According to r2SCAN, the W_Al-N_i pair in cubic Al (Fm-3m, cubic) (supercell size: 108 sites) has a W–N distance in the lowest-energy configuration found of 4.29 Å.